First-principles data

formula, case, theory, remark, "TS energy shift, covered minus clean surface, gas-referenced [eV]"
the reaction H2O* → OH* + H* on Mo(110) precovered with 2.9 (CH3)3CN per nm², 1.75 nm² cell, optB88-vdW//rev-vdW-DF2, the same calculation in rev-vdW-DF2 missed its lab check on clean surfaces' barriers; the clean surface's cell may differ in width, 0.10
Si2Cl6 decomposition (Si2Cl6* → 2 SiCl3*) on Ni/Si-terminated NiSi(111) predosed with 6.9 CO per nm², lateral cell area: 1.16 nm², rev-vdW-DF2, "this method missed its lab check on clean surfaces' barriers; the surface itself rearranges; only an estimate, as no saddle converged; the clean surface's value is doubtful; it binds differently on the clean surface", 1.80